Calculated properties

AlGa₂Ho₄Si₂ (space group C2/m) was studied in r2SCAN (remark: 4f moments left out; the magnetic order is undecided), where its magnetization M equals 0.06 Bohr magnetons per atom. RaTe₃ (space group P4bm) was studied in AFQMC on cohesion (against r2SCAN+rVV10), where its auxiliary-field quantum Monte Carlo correction to the cohesive energy equals -0.17 eV per atom. CaFe4As12 (space group Im-3) was studied in r2SCAN, harmonic, where its r2SCAN wavenumber of the lowest Γ-point optical phonon (negative when imaginary) equals 52 1/cm, its r2SCAN frequency of the highest-lying Γ phonon before the LO-TO correction equals 306 1/cm, its lowest wavenumber of the cell-doubling phonons calculated with r2SCAN (negative if imaginary) equals -52 1/cm, its largest imaginary phonon frequency (r2SCAN, given as negative, 0 if none) equals -52 1/cm and its ω_max (r2SCAN) equals 306 1/cm. V₅Mg₉CaO₁₅ (space group Cm) was studied in r2SCAN+U, where its largest atomic magnetic moment equals 2.21 μB, its saturation magnetisation μ_0M_s equals 0.00 T and its ferromagnetic stabilization energy relative to the lowest competing magnetic order equals -166 meV per magnetic atom. Al₂BaTeO₆ (space group Pc) was studied in r2SCAN, where its V/N equals 13.3 A^3/atom. ZrCr₂NiO₆ (space group P2/c) was studied in r2SCAN+U, where its V/N equals 10.0 A^3/atom. Within r2SCAN+U, V₂B₂O₅ (space group Pna2₁) is found to have a largest atomic magnetic moment of 2.14 μB, a saturation magnetisation μ_0M_s of 0.00 T and a ferromagnetic stabilization energy relative to the lowest competing magnetic order of -237 meV per magnetic atom. Within HSE06, MoCuO₄-III (space group P1̄) is found to have a theoretical minimum direct band gap of 3.36 eV.